Calculated properties

1. orthorhombic Ti₃GeO₈ (space group C222): HSE06 (remark: doubtful: it includes the strain energy of another functional's geometry) mixing enthalpy with respect to I41/amd TiO₂ and I41/amd GeO₂ 10.15 meV/atom